Simulation summary

clean NiSi(010) (Pnma setting, b the shortest axis), surface Si atom (bonded to 4 Ni and Si, and to F and Mo of the adsorbate; 0.1 Å above the adsorbate-free surface's top heavy atom) beside reacted MoF6 (split into F4Mo (on Ni and Si) and 2 × F (on Si)), coverage 0.89 × 10¹⁴ cm⁻² by RPBE ΔSCF on r²SCAN+rVV10 geometries (remark: its lab check passed, but had no case like this; the thin slab distorts; the surface is metastable, as it has a lower form; other products may be lower) → core-level Si 2p3/2 binding energy (from the Fermi level, calibrated to one measured line) 99.99 eV, core-level Si 2p3/2 binding-energy shift (relative to the substrate's own line) 0.31 eV
rhombohedral antimony(III) telluride, Zn at the Sb position (ZnSb) by DD-RSH-CAM → distance from the Zn atom to its nearest neighbour, Te (charge -1) 2.68 Å, displacement of the Zn atom from the lattice site (charge -1) 0.63 Å
bare RuAl(110) surface, surface Ru atom (bonded to 6 Al and 4 Ru, and to 2 F of the adsorbate; 0.1 Å above the adsorbate-free surface's top heavy atom) beside reacted hexafluorobutadiene (split into 3 × F (on Al and Ru) and C4F3 (on Al and Ru)), coverage 1.00 × 10¹⁴ cm⁻² by r²SCAN+rVV10 (remark: other products may be lower) → shortest bond length Ru-Al 2.54 Å, longest bond length Ru-Al 2.67 Å, shortest bond length Ru-Ru 2.87 Å, longest bond length Ru-Ru 3.10 Å, shortest bond length Ru-F (to the adsorbate) 2.24 Å, longest bond length Ru-F (to the adsorbate) 2.25 Å
transformation of H2O plus GeH3(GeH3) into H2 plus GeH2(OH)(GeH3) under aqueous conditions, un-ionized molecules at 1 M in pure water, without explicit solvation by PBE0-D3(BJ)/SMD//B3LYP-D4 (remark: checked against only a few measurements) → Gibbs energy of reaction at 25 °C 9.6 kJ/mol
quartz (silica) (P3221), F–F complex (FO–FO), charge +1, spin 1/2, about C1 symmetry, nucleus: O with 2 Si at 1.58 to 1.64 Å, 3.38 Å from the atom with the most spin by HSE06 hybrid DFT (remark: this charge is never the stable one) → isotropic ¹⁷O hyperfine coupling a -57.1 MHz, axial ¹⁷O hyperfine coupling b (A∥ = a + 2b) -5.39 MHz, quadrupole coupling eQVzz/h of ¹⁷O -6.13 MHz, field-gradient asymmetry η 0.12, net spin on the atom (in its Voronoi cell) 0.043 electrons, net s spin on the atom (in its PAW sphere) 0.006 electrons
the gas-phase dissociation RuCl2(NH2)⁻ → RuCl2⁻ + NH2 by ωB97M-V//ωB97X-D3(BJ) (remark: not checked against measurements) → dissociation energy at 0 K 2.10 eV
a-InGaZnO4 obtained at a quenching rate of 270 K ps⁻¹, O atom (bonded to 2 In and 2 Zn; 3.92 Å from the defect) at interstitial H (charge +1; as a hydroxyl; nearest metals Ga at 2.4 Å, Zn at 2.6 Å, Ga at 2.6 Å, In at 2.7 Å and In at 2.7 Å) by r2SCAN meta-GGA (remark: not checked against measurements; a learned potential made the glass; without the cell's charged background, about 0.2 eV higher per unit of positive charge; with the core hole its sign may differ) → initial-state O 1s binding-energy shift (relative to its element's mean in the defect-free film) -0.50 eV, initial-state O 1s binding-energy shift (relative to the same atom without the defect) 0.07 eV
(Mg, Ti)-codoped w-GaN with Mg on 8.33% and Ti on 8.33% of cation sites, relaxed lattice parameters and positions (zero stress), one Ga40Mg4Ti4N48 SQS, no configurational averaging by r²SCAN+rVV10 → effective coordination number of Ga 4.0, mean bond length of Ga 1.945 Å, effective coordination number of Mg 4.0, mean bond length of Mg 2.045 Å, effective coordination number of Ti 4.0, mean bond length of Ti 1.928 Å
amorphous In-Ga oxide (In:Ga = 1:2), O atom (bonded to 3 Ga; 3.96 Å from the defect) at interstitial H (charge +1; as a hydroxyl; nearest metals Ga at 2.4 Å, Ga at 2.5 Å, In at 2.6 Å, In at 2.9 Å and In at 3.1 Å) by r2SCAN meta-GGA (remark: not checked against measurements; a learned potential made the glass; without the cell's charged background, about 0.2 eV higher per unit of positive charge; with the core hole its sign may differ) → initial-state O 1s binding-energy shift (relative to its element's mean in the defect-free film) 0.34 eV, initial-state O 1s binding-energy shift (relative to the same atom without the defect) 0.07 eV
electron-impact dissociative attachment of WH2Cl4 gas forming WH2Cl3 and Cl⁻ by B2GP-PLYP-D3(BJ)//ωB97X-D3(BJ) (remark: not checked against measurements; a structure keeps a stray imaginary mode) → thermochemical threshold energy at 0 K -0.70 eV
zinc-blende indium phosphide (F-43m), In monovacancy (VIn), charge 0, spin 1/2, about Cs symmetry, nucleus: In with 4 P at 2.56 to 2.57 Å, 4.36 Å from the atom with the most spin, mean of 2 alike by PBEsol on HSE06 geometries (remark: a lower, rearranged state exists; the state is in doubt; the isotropic part lacks core polarization) → isotropic ¹¹⁵In hyperfine coupling a 231 MHz, axial ¹¹⁵In hyperfine coupling b (A∥ = a + 2b) 6.11 MHz
wurtzite GaN, (0001) film at -1% biaxial strain by r²SCAN+rVV10 (remark: not checked against measurements) → static permittivity perpendicular to c (at fixed strain) 9.27, static permittivity along c (at fixed strain) 10.42
the reaction CHCHO* → C2H2* + O* on Ru(0001) by harmonic transition-state theory on rev-vdW-DF2 (remark: this method missed its lab check on barriers) → log10 of the forward rate constant in s⁻¹ (200 °C) 3.1, log10 of the forward rate constant in s⁻¹ (300 °C) 4.8, log10 of the forward rate constant in s⁻¹ (400 °C) 6.0, log10 of the backward rate constant in s⁻¹ (300 °C, per site at unit coverages) -5.1
(Ca, Ta)-codoped w-AlN with Ca on 33.3% and Ta on 16.7% of cation sites, relaxed lattice parameters and positions (zero stress), one Al24Ca16Ta8N48 SQS, no configurational averaging by GGA-PBEsol (remark: not checked against measurements) → lattice constant a 3.427 Å, lattice constant c 5.081 Å
NSi2H6⁻ + AlCl2 fragmentation channel of gas-phase AlCl2(NSi2H6)⁻ by ωB97M-V//ωB97X-D3(BJ) (remark: not checked against measurements) → dissociation energy at 0 K 2.95 eV
a free-standing (100) film of 4 cation layers cut from non-polar orthorhombic (Pbcn) ZrO2, indexed on a 5.0 × 5.6 × 5.2 Å cell, bare by HSE06 on r²SCAN+rVV10 geometries (remark: not checked against measurements; the Pbcn crystal isn't quite a minimum; the film left that phase as it relaxed, and what it became depends on the search) → excess energy per surface area (mean of both faces, relative to the crystal) 1.487 J/m², energy relative to the bulk monoclinic (P21/c) phase 787.6 meV per cation, magnitude of the difference between its faces' vacuum levels 0.00 eV
reaction AlH2(dmap)* → AlH2* + dmap* on Al/Ni-terminated NiAl(110), dmap: 1-dimethylamino-2-propoxide by optB88-vdW//rev-vdW-DF2 (remark: this method puts whole depositions too far uphill) → reaction energy (each species adsorbed separately) 0.78 eV
a-SiC:H with 42 at.% H (modeled as Si40C44H60), one Xe atom, at the bottleneck of one cell, in a ring of 10 Si and 10 C atoms, centered 1.31 Å from the nearest atom of the unperturbed glass, shortest contact Xe–H 2.27 Å by r²SCAN on r²SCAN+rVV10 geometries (remark: not checked against measurements; the glass is a bond-switching model) → barrier to permeation (highest point of the easiest path through the glass, relative to the free gas) 4.07 eV, barrier to diffusion (highest point of the easiest path through the glass, relative to the lowest site) 4.07 eV
amorphous In-Zn oxide (In:Zn = 1:3), Zn atom (bonded to 5 O; 3.99 Å from the defect) at interstitial H (charge -1; as H on metal; nearest metals Zn at 1.8 Å, Zn at 1.9 Å, In at 2.1 Å, Zn at 2.9 Å and Zn at 3.0 Å) by r2SCAN meta-GGA (remark: not checked against measurements; a learned potential made the glass; usually not the lowest form at this charge; without the cell's charged background, about 0.2 eV higher per unit of positive charge; with the core hole its sign may differ) → initial-state Zn 1s binding-energy shift (relative to its element's mean in the defect-free film) -0.01 eV, initial-state Zn 1s binding-energy shift (relative to the same atom without the defect) 0.06 eV
Pb2ZrTiO6 (PZT 50/50) (R3m), As interstitial (As_i), chemical potentials referenced to the elemental phases by r²SCAN with HSE06 band edges (remark: a lower state may be missing; not checked against measurements) → formation energy with Fermi level in mid gap 3.22 eV, most stable charge with Fermi level in mid gap 3 e
RhSi (rhodium silicide) (Pnma), Ge at the Rh position (GeRh) by LAK + defect scattering theory (remark: not checked against measurements; only the initial slope, as a whole at.% may add far less; may not be converged with the cell's size) → residual resistivity in the dilute limit (averaged over directions) 233 μΩ cm per at.%
Ti(cyclo[CCHCHCHCH])(CH3)2Cp adsorbed on Si-terminated C54-TiSi2(111) by optB88-vdW//rev-vdW-DF2 (remark: the same calculation in rev-vdW-DF2 missed its lab check) → formation energy (against Ti(s), CH4(g) and H2(g)) 10.51 eV
surface decomposition of SiCl2F* to SiCl2* + F* on the Si termination of NiSi2(111) by optB88-vdW//rev-vdW-DF2 (remark: the same calculation in rev-vdW-DF2 missed its lab check) → activation barrier from the adsorbed reactant 1.14 eV
polar orthorhombic HfO2 (space group Pca2₁), -2% biaxially strained (101) film, homogeneous polarization reversal by polar/spacer layer interchange by GGA-PBEsol (remark: not checked against measurements) → switching barrier 45.5 meV per formula unit, spontaneous polarization (half the charge switched along c) 58.3 μC/cm²